DFT results

zero-bias junction of w-Ga0.67Sc0.33N(0001) with Zr-terminated ZrN(111) on both sides, 8 cation planes thick, ordered alloy with zigzag chains of the rarer cation, rock-salt ZrN strained to fit the film, single domain, at the interface that the polarization points toward / r2SCAN+rVV10 (remark: not checked against measurements; an interface reacted) / areal density of contacts from the film's Sc to the electrode's Zr 10.6 per nm² / shortest length of contacts from the film's Sc to the electrode's Zr 3.54 Å / mean length of contacts from the film's Sc to the electrode's Zr 3.61 Å